{"formula": "amorphous InZnO_x (In/Zn = 1/3)", "case": "O atom (bonded to 4 Zn; 3.57 Å from the defect) at interstitial H (charge -1; as a hydroxyl; nearest metals Zn at 2.2 Å, Zn at 2.3 Å, Zn at 2.4 Å, Zn at 2.6 Å and In at 2.8 Å)", "xc": "HSE06 on r2SCAN geometries", "remark": "such values missed their lab check; a learned potential made the glass; it may ionize in a larger cell; metals trap two of the electrons, and in HSE06 such forms are almost never as stable as charge +1", "NQCC C_Q for ¹⁷O [MHz]": 2.43}